DFT results

Crystal & Theory & Remark & Index of refraction at 1550 nm \\
\hline
a-Ge$_{0.4}$Se$_{0.38}$Si$_{0.22}$ & r2SCAN with HSE06's shift & a learned potential made the glass & 3.416 \\
a-Se$_{0.45}$Ge$_{0.26}$Te$_{0.21}$Sn$_{0.08}$ & r2SCAN with HSE06's shift & a learned potential made the glass & 3.433 \\
amorphous As50Ge20Te30 & r2SCAN with HSE06's shift & a learned potential made the glass & 4.332 \\
a-Sb$_{0.53}$Se$_{0.47}$ & r2SCAN with HSE06's shift & a learned potential made the glass & 4.395 \\
amorphous Ge24Sb20Te56 & r2SCAN with HSE06's shift & a learned potential made the glass & 4.995 \\
amorphous Ge20Se55Te25 & r2SCAN with HSE06's shift & a learned potential made the glass & 2.937 \\
a-Te$_{0.51}$Si$_{0.39}$Sb$_{0.1}$ & r2SCAN with HSE06's shift & a learned potential made the glass & 3.251 \\
a-Se$_{0.95}$Ag$_{0.05}$ & r2SCAN with HSE06's shift & a learned potential made the glass & 3.052 \\
amorphous Ge25As9Se66 & r2SCAN with HSE06's shift & a learned potential made the glass & 2.565 \\
a-Se$_{0.46}$S$_{0.31}$Ge$_{0.23}$ & r2SCAN with HSE06's shift & a learned potential made the glass & 2.286 \\
a-Se$_{0.95}$Si$_{0.05}$ & r2SCAN with HSE06's shift & a learned potential made the glass & 2.550 \\
a-Te$_{0.67}$Se$_{0.19}$Ga$_{0.14}$ & r2SCAN with HSE06's shift & a learned potential made the glass & 4.143 \\
a-Te$_{0.56}$Se$_{0.24}$Ge$_{0.11}$Ga$_{0.09}$ & r2SCAN with HSE06's shift & a learned potential made the glass & 3.880 \\
a-Te$_{0.34}$Se$_{0.23}$As$_{0.22}$Sb$_{0.21}$ & r2SCAN with HSE06's shift & a learned potential made the glass & 4.224 \\
a-Se$_{0.51}$As$_{0.25}$Ag$_{0.24}$ & r2SCAN with HSE06's shift & a learned potential made the glass & 3.586 \\
amorphous Ge47S29Te24 & r2SCAN with HSE06's shift & a learned potential made the glass & 3.814 \\
a-Te$_{0.55}$Ge$_{0.32}$Sn$_{0.13}$ & r2SCAN with HSE06's shift & a learned potential made the glass & 4.853 \\
amorphous Ge40As13S31Te16 & r2SCAN with HSE06's shift & a learned potential made the glass & 3.687 \\
a-Se$_{0.92}$Sn$_{0.08}$ & r2SCAN with HSE06's shift & a learned potential made the glass & 2.691 \\
a-Te$_{0.37}$Ge$_{0.36}$Si$_{0.27}$ & r2SCAN with HSE06's shift & a learned potential made the glass & 4.222 \\
a-Se$_{0.64}$Ge$_{0.21}$Sn$_{0.15}$ & r2SCAN with HSE06's shift & a learned potential made the glass & 2.753 \\
a-Te$_{0.4}$Se$_{0.34}$As$_{0.26}$ & r2SCAN with HSE06's shift & a learned potential made the glass & 3.757 \\
a-Se$_{0.54}$As$_{0.27}$In$_{0.19}$ & r2SCAN with HSE06's shift & a learned potential made the glass & 2.930 \\
a-Sb$_{0.53}$Se$_{0.3}$As$_{0.17}$ & r2SCAN with HSE06's shift & a learned potential made the glass & 4.902 \\